Calculated properties

Zn2SSe [P-4m2, #115] ((100)-plane biaxial strain: -1.5%) was studied in Stillinger-Weber (force field), where its energy difference ΔE with respect to the unstrained lattice equals 4.084 meV per atom and its avg. in-plane stress (+ = tension) equals -2.060 GPa.
Within GGA-PBE, In2SbBi [P21/m, #11] ((001)-plane biaxial strain: +2.4%) (remark: doubtful) is found to have an energy difference ΔE with respect to the unstrained lattice of 4.386 meV per atom.
Within PET-OMAD-S+D3(BJ) (machine-learned potential), CaMgCl4 [C2/m] (+2% uniaxial strain along [010], other dimensions held) is found to have an energy difference ΔE with respect to the unstrained lattice of 1.689 meV per atom and a uniaxial stress (tension positive) of 1.133 GPa.
Within r2SCAN+D3(BJ), Ga3AlSb4 [R3m, #160] (uniaxial strain ∥ [0001]: +2%) is found to have an energy difference ΔE with respect to the unstrained lattice of 3.501 meV per atom and a uniaxial stress (tension positive) of 2.067 GPa.
SnGeTe2 [Cm] (+1.5% biaxial strain in the (001) plane) was studied in GGA-PBE, where its energy difference ΔE with respect to the unstrained lattice equals 2.049 meV per atom and its avg. in-plane stress (+ = tension) equals 0.693 GPa.
Within MS2, Pb2NbTiO6 [P4/mmm, #123] ((110)-plane biaxial strain: +3.6%) is found to have an energy difference ΔE with respect to the unstrained lattice of 26.46 meV per atom and an avg. in-plane stress (+ = tension) of 9.457 GPa.
FeNiB2 [Pmn21, #31] (uniaxial strain ∥ [100]: -1.5%) was studied in CHGNet 0.3.0 (machine-learned potential), where its energy difference ΔE with respect to the unstrained lattice equals 0.777 meV per atom and its uniaxial stress (tension positive) equals -1.751 GPa.
rock-salt BaS (uniaxial strain ∥ [001]: -2%) was studied in GGA-PBE, where its energy difference ΔE with respect to the unstrained lattice equals 3.999 meV per atom and its uniaxial stress (tension positive) equals -1.947 GPa.
Within MEAM (force field), MnFe3 [C2/m, #12] (uniaxial strain ∥ [001]: +1.5%) (remark: doubtful) is found to have an energy difference ΔE with respect to the unstrained lattice of 1.362 meV per atom and a uniaxial stress (tension positive) of 2.388 GPa.
Within PET-OMat-S (machine-learned potential), LiMnSeTe [Cm, #8] (uniaxial strain ∥ [100]: -3%) (remark: doubtful: it relaxed to a cell whose proportions differ from the given one's by over 8%) is found to have an energy difference ΔE with respect to the unstrained lattice of 2.074 meV per atom and a uniaxial stress (tension positive) of -0.576 GPa.
YRu3Si2 [P6/mmm, #191] ((0001)-plane biaxial strain: -3%) was studied in PET-OMAD-S (machine-learned potential), where its energy difference ΔE with respect to the unstrained lattice equals 19.77 meV per atom and its avg. in-plane stress (+ = tension) equals -7.320 GPa.
Within GGA-PBE, AgInPCl [P3m1, #156] ((10-10)-plane biaxial strain: +3%) is found to have an energy difference ΔE with respect to the unstrained lattice of 9.816 meV per atom and an avg. in-plane stress (+ = tension) of 1.696 GPa.
Within rigid-ion Morse (force field), clinopyroxene MgGeO3 [C2/c, #15] (uniaxial ε_[001] = +3.6%, ε_⊥ = 0) is found to have an energy difference ΔE with respect to the unstrained lattice of 7.530 meV per atom and a uniaxial stress (tension positive) of 5.464 GPa.
Within MACE-MPA-0 (machine-learned potential), W2GeSi3 [Amm2, #38] (uniaxial strain ∥ [100]: -1%) is found to have an energy difference ΔE with respect to the unstrained lattice of 2.288 meV per atom and a uniaxial stress (tension positive) of -5.292 GPa.
Within GGA-PBEsol, LiAu6Cd [P4/mmm, #123] (+3% [110]/[001] shear strain) is found to have an energy difference ΔE with respect to the unstrained lattice of 1.405 meV per atom and a shear component of the stress tensor of 0.926 GPa.
Within PET-MAD-S 1.6 (machine-learned potential), Sr2In2AlPb [P3m1] (+2.4% uniaxial strain along [1-100]) (remark: doubtful: it relaxed to a cell whose proportions differ from the given one's by over 8%) is found to have an energy difference ΔE with respect to the unstrained lattice of 2.034 meV per atom and a uniaxial stress (tension positive) of 0.588 GPa.